{"compound": "tetragonal TiCu2Al", "space_group": "P4mm, No. 99", "method": "r2SCAN", "ρ(300 K) [uOhm cm]": 21.4}
{"compound": "hexagonal TiTaAlC", "space_group": "P-6m2, No. 187", "method": "r2SCAN", "ρ(300 K) [uOhm cm]": 20.8}